Computed values

Al₂GaB₆ (R-3m) by SG4 → DOS within ~0.2 eV of E_F 0.126 states/eV per atom
SrGa₃ (R-3m) by r²SCAN → DOS within ~0.2 eV of E_F 0.293 states/eV per atom, mean Fermi velocity ⟨v_F⟩ 8.037 10⁵ m/s, Drude plasma energy ħω_p averaged over directions 4.781 eV, ħω_p,ab 5.021 eV, Drude plasma frequency for light polarized along c 4.259 eV, ρ_0λ averaged over transport directions 18.82 10⁻¹⁶ Ω m²